Simulation summary

compound & symmetry & case & experimental value & theory & remark & result \\
\hline
SrGeF$_{6}$(11$\bar{2}$0) & R$\bar{3}$m & 3.6 Å slab & - & PET-MAD-S 1.6 (machine-learned potential) & - & surface energy 0.32 J m-2 \\
BiInF6 & R-3 & neutral Bi vacancy, 32-atom cell & - & HSE06 & - & computed max. energy gap near E$_{F}$ 4.381 eV; computed HOMO-LUMO gap 0.000 eV \\
gamma-Mg$_{2}$GeO$_{4}$ & - & - & - & vdW-DF-C09 & - & ΔE$_{f}$ -2.52 eV per atom \\
BaLaPt$_{8}$B$_{2}$ & P6/mmm & neutral B vacancy (V$_{\mathrm{B}}$), supercell of 36 atoms & - & r²SCAN+SOC & - & electronic density of states near the Fermi level (within about 0.4 eV) 0.509 states/eV per atom \\
Ba$_{3}$Sb$_{2}$O & Pbam & Te replacing Sb (Te$_{\mathrm{Sb}}$) (site 2 of 2), sublattice concentration 1/16 & - & HSE06 & - & computed max. energy gap near E$_{F}$ 0.451 eV; computed HOMO-LUMO gap 0.000 eV \\
Ti$_{3}$MnFe$_{2}$ & P4/mmm & neutral Mn-on-Fe antisite defect (Mn$_{\mathrm{Fe}}$), supercell of 24 atoms & - & SOGGA11 & - & electronic density of states near the Fermi level (within about 0.4 eV) 0.754 states/eV per atom; spin polarization ratio near the Fermi energy -15.33 %; M$_{tot}$ per cell 1.944 μ_B; largest local magnetic moment (spin contribution) 0.478 μ_B \\
Zr2RhNi6 & C2/m & (001) surface, 12.0 Å film & - & BEEF-vdW & - & electronic density of states near the Fermi level (within about 0.2 eV) 1.218 states/eV per atom \\
CuInTe$_{2}$ & R3m & neutral In-on-Cu antisite defect (In$_{\mathrm{Cu}}$), 28-atom supercell, elemental reference states & - & PBEsol & - & formation energy 0.79 eV \\
HfVCo4 & F-43m & neutral V vacancy, 24-atom cell, from the pure elements & - & optB86b-vdW & doubtful: it includes the strain energy of another functional's geometry & formation energy 1.58 eV \\
TeSe & P212121 & (001) surface, 11.2 Å film & bulk Se0.5Te0.5 (alloy, P3121): optical gap 0.75 eV (approximate, nominal composition, optical absorption) & HSE06 & - & computed band gap E$_{g}$ 1.12 eV \\
W$_{2}$C & - & thin film exposing the (11$\bar{2}$0) face, thickness ~10 Å, V replacing the outermost W atoms & - & HSE06 & - & net spin moment 0.24 Bohr magnetons per atom \\
CaIrAl$_{6}$ & P4/mmm & - & - & SevenNet-0 (machine-learned potential) & - & ΔE$_{f}$ -0.44 eV per atom \\
Ag$_{3}$Cu$_{2}$(110) & I4/mmm & 7.9 Å slab & - & optPBE-vdW & - & electronic density of states near the Fermi level (within about 0.2 eV) 0.274 states/eV per atom \\
Y$_{4}$S$_{3}$O$_{4}$ & Amm2 & N replacing O (N$_{\mathrm{O}}$) (site 2 of 3), sublattice concentration 1/12 & - & LDA & doubtful: it includes the strain energy of another functional's geometry & energy of substitution 5.58 eV \\
BiGaO$_{3}$ & R$\bar{3}$ & - & - & r2SCAN & - & ΔE$_{f}$ -1.64 eV per atom \\
ordered Ga$_{0.5}$Al$_{0.5}$Sb(100) & Pmn2$_{1}$ & 13.0 Å slab & - & HSEsol+SOC & - & electron affinity 3.83 eV \\
Sn$_{3}$S$_{4}$Se$_{2}$ & - & 2D sheet & - & PBEsol+D3 & - & electron affinity 5.26 eV \\
TiW$_{2}$NbO$_{8}$(010) & Imm2 & 3.4 Å slab & - & r2SCAN & - & work function 5.21 eV \\
WMo$_{3}$S$_{2}$Se$_{6}$ & Pm & Ta replacing Mo (Ta$_{\mathrm{Mo}}$) (site 2 of 3), sublattice concentration 1/6 & - & optB86b-vdW & doubtful & M$_{tot}$ per cell 0.031 μ_B; largest local magnetic moment (spin contribution) 0.006 μ_B \\
K2CN2 & C2/m & (100) surface, 5.4 Å film & - & PET-MAD-S 1.6 (machine-learned potential) & - & surface energy 0.23 J m-2 \\
ordered Hg$_{0.25}$Zn$_{0.75}$S(11$\bar{2}$0) & P3m1 & 3.9 Å slab & - & HSE06 & - & computed band gap E$_{g}$ 3.39 eV \\
RuAg$_{2}$SOF$_{4}$ & Cm & - & - & r²SCAN+rVV10 & doubtful & harmonic mean of the directional hole effective masses 0.887 m₀ \\
SnGe7Si4 & Pm & neutral Sn interstitial, 24-atom cell, from the pure elements & - & PET-OMat-S (machine-learned potential) & doubtful: the cell, or its vacuum, may be too small for this result & formation energy 3.14 eV \\
Sc$_{5}$PdGa$_{4}$(110) & P4/mmm & 7.0 Å slab & - & HSE06 & doubtful: it includes the strain energy of another functional's geometry & surface energy 1.31 J m-2 \\